r²SCAN+rVV10 gives CsHg$_3$Bi (130) [#63] a vacuum work function of 3.5 eV.

r²SCAN+rVV10, harmonic gives AgPtAsS$_2$ [#36] a r2SCAN wavenumber of the lowest Γ-point optical phonon (negative when imaginary) of 40 cm^-1, a max. phonon frequency at q = 0 (r2SCAN, without NAC) of 378 cm^-1, a lowest phonon frequency at cell-doubling wave vectors from r2SCAN (negative values denote imaginary modes) of 3 cm^-1, a softest unstable phonon frequency calculated with the r2SCAN functional (negative, or 0 if there is none) of 0 cm^-1, a maximum phonon frequency (r2SCAN) of 380 cm^-1 and a first moment of the normalized r2SCAN phonon density of states of 199 cm^-1.

r²SCAN, quasi-harmonic to first order gives Fe3Pd8 [C2/m] a thermodynamic Gruneisen parameter γ$_{th}$ at T = 300 K from the r2SCAN meta-GGA of 2.42 and an α$_V$ B$_T$ (300 K, r²SCAN) of 6.76 MPa/K.

r2SCAN predicts that the (010) surface of Sc3GeS2 [Immm] has a vacuum work function of 3.2 eV.

r2SCAN gives GdNiAl$_2$ [#63] an incompressibility of 92 GPa.

r²SCAN+rVV10 predicts that Al$_4$Te$_2$Se$_3$ [#12] has a total magnetic moment per atom of 0.0 μB/atom.

HSE06 gives SnLaSbO6 [P312] an atomic volume of 14 Å3/atom.

Boltzmann equation in the hybrid HSE06 predicts that Sc$_2$O$_3$ [#167] has an off-diagonal fraction κ$_{OD}$/κ$_L$ at 300 K from phonon Boltzmann transport at the HSE06 level of 3.17 %, a HSE06 Boltzmann-transport lattice thermal conductivity anisotropy (highest/lowest direction) at 300 K of 1.01, a lowest principal lattice thermal conductivity (LTC) at 300 K from an HSE06 phonon BTE calculation of 15.49 W/m-K, a mean fractional phonon linewidth ⟨Γ/ω⟩ at T = 300 K from HSE06 of 1.4 % and a κ$_l$,avg (HSE06, T = 300 K) of 15.55 W/m-K. In the lab, Sc2O3 (Ia-3) shows a thermal conductivity of 16.5 W/(m K) (undoped).

r²SCAN+rVV10 gives Ga$_4$BiAs$_3$ [#215] a modulus of elasticity in shear of 39 GPa and an elastic modulus of 98 GPa.

HSE06 gives chekhovichite (Bi$_2$Te$_2$O$_5$(TeO$_3$)$_2$) a calculated E$_{gap}$ of 4.1 eV.

OFR2 gives Hf$_3$TaFe$_4$ [#123] a largest local moment of 0.96 μB, a saturation magnetization of 0.00 T and an unsigned degree of spin polarisation at E$_F$ of 0.00 %.

PBEsol gives Ta$_5$V [#65] a total magnetic moment per atom of 0.0 μB/atom.